{"compound": "Zr2ZnN", "space_group": "R-3m", "method": "r2SCAN", "volume [Å³/atom]": 16.1}
{"compound": "HfZrTi2Se8", "system": "arsenic-for-selenium substitution (As_{Se}) (next to 2 Ti and 1 Zr) in a sheet, 1 out of 32", "method": "HSE06", "remark": "doubtful: a missing or small moment may come from starting with too little spin, or none", "work function [eV]": 6.00}
{"compound": "(100) CaIr2SiGe surface", "space_group": "P4/nmm", "system": "slab thickness = 6.2 Å", "method": "HSE06", "work function [eV]": 4.07}
{"compound": "Cu3AsS4", "space_group": "P-43m", "system": "magnesium-for-arsenic substitution (Mg_{As}), 1 out of 4", "method": "vdW-DF-cx", "density of states within about 0.4 eV of the Fermi level [states/eV per atom]": 0.458}
{"compound": "m-LaNbO4", "system": "zinc-for-niobium substitution (Zn_{Nb}), 1 out of 4", "method": "r2SCAN+rVV10", "net spin moment of the cell [μB]": 3, "largest spin moment on one atom [μB]": 0.835}
{"compound": "(100) Mg5Zn4 surface", "space_group": "I4/mmm", "system": "slab thickness = 13.1 Å", "method": "r2SCAN", "mean distance to the nearest neighbour [Å]": 2.759, "distance between the film's outermost nuclei [Å]": 12.12, "shortest distance between two atoms [Å]": 2.555}
{"compound": "(010) Rb3LuF6 surface", "space_group": "C2/m", "system": "slab thickness = 9.9 Å", "method": "r2SCAN", "surface energy [J/m2]": 0.32}
{"compound": "Mn3Fe3Co", "space_group": "R3m", "method": "vdW-DF", "remark": "not the ground state; doubtful", "density of states within about 0.2 eV of the Fermi level [states/eV per atom]": 1.486, "spin polarisation near the Fermi level [%]": -3.67, "largest spin moment on one atom [μB]": 0.998}
{"compound": "Pb2CdS3", "space_group": "P-3m1", "method": "HSE06", "calculated widest gap near the Fermi level [eV]": 1.320, "calculated gap between filled and empty levels [eV]": 1.320}
{"compound": "MnPb2", "space_group": "I4/mcm", "method": "TASK", "remark": "not the ground state", "density of states within about 0.4 eV of the Fermi level [states/eV per atom]": 0.490, "spin polarisation near the Fermi level [%]": -33.12, "largest spin moment on one atom [μB]": 4.114}
{"compound": "MgCd2Cl6", "space_group": "C2/m", "method": "HSE06+D3", "volume [Å³/atom]": 24.8}
{"compound": "(10-10) TaNiSi surface", "space_group": "P-62m", "system": "slab thickness = 21.2 Å", "method": "HSE06", "remark": "doubtful: it includes the strain energy of another functional's geometry", "surface energy [J/m2]": 2.96}
{"compound": "BaCaCdAsBi", "space_group": "Cmc21", "method": "PET-OMAD-S (machine-learned potential)", "lowest optical phonon at the zone centre (negative if imaginary) [cm⁻¹]": 40.57}
{"compound": "Sc3InN4", "space_group": "Cmmm", "system": "neutral scandium vacancy (V_{Sc}) (site 2 of 3), 32 atoms/cell", "method": "r2SCAN+D3(BJ)", "remark": "doubtful: the moment doesn't fit the electron count, so bands are partly filled on this k-mesh", "calculated widest gap near the Fermi level [eV]": 0.771, "calculated gap between filled and empty levels [eV]": 0.000}
{"compound": "(010) Zr3MoC2N2 surface", "space_group": "Cm", "system": "slab thickness = 8.0 Å", "method": "r2SCAN+SOC", "density of states within about 0.2 eV of the Fermi level [states/eV per atom]": 0.389}
{"compound": "Cd2Zn2SeTe3", "space_group": "P-4m2", "system": "Mg substituting for Cd, 1 in 8", "method": "HSE06", "calculated widest gap near the Fermi level [eV]": 1.747, "calculated gap between filled and empty levels [eV]": 1.747}
{"compound": "(100) MgCdTe2 surface", "space_group": "Pmn21", "system": "slab thickness = 11.4 Å", "method": "PBEsol", "surface energy [J/m2]": 0.29}
{"compound": "TiMo5Ir2", "space_group": "P-4m2", "system": "neutral iridium vacancy (V_{Ir}), 32 atoms/cell", "method": "r2SCAN", "mean outward shift of the defect site's first shell of neighbours [Å]": -0.049, "largest shift of a host atom [Å]": 0.108}
{"compound": "VH4O2Cl2", "space_group": "C2/m", "method": "MS-B86bl", "remark": "not the ground state; doubtful: it relaxed to a cell whose proportions differ from the given one's by over 8%", "magnetic moment [μB/atom]": 0.33}
{"compound": "NbW3S2Se6", "space_group": "Imm2", "system": "gallium-for-tungsten substitution (Ga_{W}) (next to 6 Se), 1 out of 6", "method": "SG4", "remark": "doubtful: it includes the strain energy of another functional's geometry", "substitution energy [eV]": 3.78}
{"compound": "SrPtZn", "system": "(10-10) film, about 12 Å thick (on the ordered crystal's own axes), with Ca for the outermost Sr", "method": "HSE06", "calculated band gap [eV]": 0.00}
{"compound": "(110) Ti3TaCoAl5 surface", "space_group": "P4mm", "system": "slab thickness = 5.9 Å", "method": "r2SCAN", "remark": "doubtful: the cells may be in different spin or electronic states, so their differences needn't come from the stated change", "surface energy [J/m2]": 2.02}
{"compound": "(11-20) MgCdZn2Te4 surface", "space_group": "P3m1", "system": "slab thickness = 8.8 Å", "method": "LDA", "remark": "doubtful: it includes the strain energy of another functional's geometry", "surface energy [J/m2]": 0.37}
{"compound": "HfNb11Mn8Ru4", "space_group": "I4/mmm", "method": "WC", "density of states within about 0.4 eV of the Fermi level [states/eV per atom]": 0.792}
{"compound": "Ca3Hg2As4", "space_group": "C2/m", "method": "HSE06", "volume [Å³/atom]": 24.2}
{"compound": "Ta3Sn", "space_group": "Pm-3n", "system": "bismuth-for-tin substitution (Bi_{Sn}), 25% Bi doping", "method": "TASK", "density of states within about 0.4 eV of the Fermi level [states/eV per atom]": 0.773}
{"compound": "Mg3Cd2HgS6", "space_group": "Cm", "method": "r2SCAN", "calculated widest gap near the Fermi level [eV]": 1.979, "calculated gap between filled and empty levels [eV]": 1.979}
{"compound": "PdSe6Cl2", "space_group": "P21/c", "system": "neutral chlorine-on-palladium antisite defect (Cl_{Pd}), 36-atom supercell, elemental reference states", "method": "HSE06", "remark": "doubtful: it includes the strain energy of another functional's geometry", "formation energy [eV]": 3.00}
{"compound": "(010) SiS2 surface", "space_group": "Pna21", "system": "slab thickness = 11.6 Å", "method": "GAM", "ionization potential [eV]": 6.77}
{"compound": "(110) MnFe2CoNi2 surface", "space_group": "P4mm", "system": "slab thickness = 3.5 Å", "method": "MEAM (force field)", "surface energy [J/m2]": 1.96}
{"compound": "Al5As4Sb", "space_group": "Imm2", "method": "PBEsol", "shear modulus (Hill average) [GPa]": 36.78, "Young's modulus (Hill average) [GPa]": 93.42, "Poisson's ratio (Hill average)": 0.270, "Vickers hardness (empirical estimate) [GPa]": 5.554, "longitudinal speed of sound in a polycrystal [km/s]": 5.516, "transverse speed of sound in a polycrystal [km/s]": 3.097}
{"compound": "YInSe3", "space_group": "R3m", "system": "iodine-for-selenium substitution (I_{Se}) (next to 1 In), 1 out of 21", "method": "r2SCAN+D3(BJ)", "substitution energy [eV]": 0.33}